compound  symmetry  case  theory  result
AlN  -  silicon dopant on an aluminum site paired with a nitrogen vacancy, charge +1, spin 1/2, about Cs symmetry  r2SCAN on HSE06 geometries  total net spin on aluminum atoms 0.37 electrons; total net spin on nitrogen atoms 0.28 electrons; total net spin on silicon atoms 0.35 electrons
α-Al2O3  R-3c, #167  carbon dopant on an aluminum site paired with a silicon dopant on an aluminum site, charge -1, spin 1/2, about C1 symmetry  PBEsol on HSE06 geometries  total net spin on aluminum atoms 0.03 electrons; total net spin on carbon atoms 0.66 electrons; total net spin on oxygen atoms 0.30 electrons; total net spin on silicon atoms 0.01 electrons